Computed values

With MACE-MPA-0 (machine-learned potential), we obtain for SnHgSeTe in No. 119 a lowest optical phonon at the zone centre (negative if imaginary) of -50.98 cm⁻¹.
Calculations on Ti4VN4 in I4/m with PET-OMat-S (machine-learned potential) (remark: without LO-TO splitting) yield a top optical phonon of 645 cm⁻¹.
With HSE, we obtain for Mg3NbIr4 in No. 139 a density of states within about 0.4 eV of the Fermi level of 0.211 states/eV per atom.
Calculations on Cs2GeCl3Br in I4mm with HSE yield a theoretical smallest direct gap of 2.362 eV.
Calculations on RbKN6 in No. 97 with MGGAC yield a theoretical band gap of 5.02 eV.
Calculations on Sr2YRuO6 (strontium yttrium ruthenate) in No. 123 with MVS yield a theoretical band gap of 0.00 eV.
Calculations on LiNbRhTl in No. 216 with MS0 yield an energy of formation of -0.29 eV per atom.
Calculations on CdBe3S3Se in No. 38 with r²SCAN yield an energy of formation of -0.90 eV per atom.